Calculated properties

We ran vdW-DF-C09 on the (100) surface of NiSi (Pmmn) (10.4 Å film) (remark: doubtful: it includes the strain energy of another functional's geometry) and found that its specific surface energy is 2.10 J m-2.
We ran DFT (LDA) on a neutral Mg vacancy in B2 MgLu (Pm-3m) (32-atom cell) and found that its near-Fermi-level density of states (DOS, window half-width ≈ 0.4 eV) is 0.976 states/eV per atom.
We ran PET-OMat-S (machine-learned potential) on the (100) surface of Pt2Ge3 (Pnma) (8.2 Å film) and found that its specific surface energy is 1.48 J m-2.
We ran DFT-PBEsol on Ba2PtAuAs2 (Amm2, no. 38) (remark: doubtful) and found that its near-Fermi-level density of states (DOS, window half-width ≈ 0.4 eV) is 0.340 states/eV per atom.